Computed values

According to RPBE ΔSCF on r2SCAN+rVV10 geometries, a surface Ti atom (bonded to 8 Si, and to Cl of the adsorbate; level with the adsorbate-free surface's top heavy atom; one of 3 alike) beside intact adsorbed Si2Cl6 on pristine (001) facet of C54-type TiSi2 (adsorption density 0.64 nm⁻²) (remark: its lab check passed, but had no case like this; the thin slab distorts; the surface is metastable, as it has a lower form; partly dissociated, with a bond stretched by over 18%; at best metastable, as a reacted form is lower; a bond of the surface opens) has an EB(Ti 2p3/2) − EB(substrate Ti 2p3/2) of 0.54 eV. At the r2SCAN ΔSCF on r2SCAN+rVV10 geometries level, a surface Ti atom (bonded to 5 N, and to C of the adsorbate; level with the adsorbate-free surface's top heavy atom) beside intact adsorbed hexafluoroacetylacetone (enol) on bare TiN(100) (coverage 0.86 per nm²) (remark: its lab check passed, but had no case like this; at best metastable, as a reacted form is lower) shows an EB(Ti 2p3/2) − EB(substrate Ti 2p3/2) of 0.23 eV, a Ti 2p3/2 initial-state shift vs. the substrate line of 0.24 eV and a core-hole screening contribution to the Ti 2p3/2 BE shift relative to the substrate signal of -0.01 eV.